Crystal; Symmetry; Method; Remark; Mixing energy relative to SnSi₆C and SnGe₆C in the Pm structure [meV atom⁻¹]
SnSi₂Ge₄C; Pm; SOGGA11; -; 30.10
SnSi₄Ge₂C; Pm; LDA; doubtful: it includes the strain energy of another functional's geometry; -1.083